Calculated properties

tetragonal WSi2 in #139, N at a vacancy trap on the Si sublattice, N next to 1 Si and 4 W; PBEsol on rescaled r2SCAN geometries (remark: not checked against measurements); binding energy of interstitial N to the vacancy (positive if they attract, without zero-point energy): 1.63 eV; binding energy of interstitial N to the vacancy (positive if they attract, with zero-point energy from r2SCAN): 1.66 eV
tetragonal IrO2 in #136, N at a vacancy trap on the Ir sublattice, N next to 1 O, host O displaced off the lattice sites; RPBE on rescaled r2SCAN geometries (remark: not checked against measurements); binding energy of interstitial N to the vacancy (positive if they attract, without zero-point energy): 2.58 eV; binding energy of interstitial N to the vacancy (positive if they attract, with zero-point energy from r2SCAN): 2.56 eV